Simulation summary

- Ta4WC5 [I4/m], uniaxial [001] strain of +1.5%: GGA-PBE (remark: doubtful) E_strained − E_unstrained 3.727 meV atom⁻¹
- Fe2Co3Cu3 [P4mm], +3.6% biaxial strain in the (001) plane: EAM (force field) E_strained − E_unstrained 5.261 meV atom⁻¹, mean in-plane stress σ_∥ (positive = tensile) 1.599 GPa
- Si4GeSn3 [P2], applied [001]–[010] shear of +0.75%: PET-OMat-S (machine-learned potential) E_strained − E_unstrained 0.231 meV atom⁻¹, stress in shear 0.348 GPa
- Ba2HfTaO6 [P4/mmm], uniaxial strain ∥ [001]: -3.6%, transverse dimensions constant: GGA-PBE E_strained − E_unstrained 22.54 meV atom⁻¹, stress along the uniaxial loading direction (positive for tension) -14.56 GPa
- ilmenite cadmium metastannate [R-3], (0001) biaxial strain, ε = -0.5%: GGA-PBEsol E_strained − E_unstrained 0.670 meV atom⁻¹, mean in-plane stress σ_∥ (positive = tensile) -1.473 GPa
- TiSi2O6 [C222], uniaxial [010] strain of -0.8%: PET-OMat-S (machine-learned potential) E_strained − E_unstrained 0.264 meV atom⁻¹, stress along the uniaxial loading direction (positive for tension) -0.642 GPa
- Y2ScInN4 [I-4m2], (001) biaxial strain, ε = +1.5%: GGA-PBE E_strained − E_unstrained 5.378 meV atom⁻¹, mean in-plane stress σ_∥ (positive = tensile) 4.058 GPa
- KO3Cl [Pnma], applied [001]–[100] shear of +2.25%: SevenNet-0 (machine-learned potential) E_strained − E_unstrained 0.191 meV atom⁻¹, stress in shear 0.145 GPa
- Ta2W2MoN5 [P3m1], (0001) plane strained biaxially by +2.4%, remaining dimensions unchanged: PET-MAD-S 1.6 (machine-learned potential) E_strained − E_unstrained 24.33 meV atom⁻¹, mean in-plane stress σ_∥ (positive = tensile) 14.98 GPa
- SnGe [R3m], +3% biaxial strain in the (0001) plane, other dimensions held: GFN1-xTB (tight binding) E_strained − E_unstrained 17.15 meV atom⁻¹, mean in-plane stress σ_∥ (positive = tensile) 2.898 GPa
- YSc2In2N5 [R-3m], +1% biaxial strain in the (11-20) plane, other dimensions held: MACE-MPA-0 (machine-learned potential) E_strained − E_unstrained 2.842 meV atom⁻¹, mean in-plane stress σ_∥ (positive = tensile) 3.487 GPa
- Li2CdSiTe4 [I-4], +2.25% shear strain between [100] and [001]: HSE (remark: doubtful: it includes the strain energy of another functional's geometry) E_strained − E_unstrained 0.849 meV atom⁻¹
- Nb3V3As2 [R32], uniaxial [11-20] strain of -0.8%: SevenNet-l3i5 (machine-learned potential) E_strained − E_unstrained 0.644 meV atom⁻¹, stress along the uniaxial loading direction (positive for tension) -1.633 GPa
- CdZnS2 [P3m1], +1% biaxial strain in the (0001) plane: Stillinger-Weber (force field) E_strained − E_unstrained 2.127 meV atom⁻¹, mean in-plane stress σ_∥ (positive = tensile) 1.517 GPa
- β-quartz silica, uniaxial [11-20] strain of -0.5%: non-SCC DFTB (tight binding) E_strained − E_unstrained 0.125 meV atom⁻¹, stress along the uniaxial loading direction (positive for tension) -0.617 GPa
- Li2CoGeO4 [P2/m], uniaxial strain ∥ [010]: +2%, transverse dimensions constant: PET-OMat-S (machine-learned potential) E_strained − E_unstrained 3.141 meV atom⁻¹, stress along the uniaxial loading direction (positive for tension) 5.399 GPa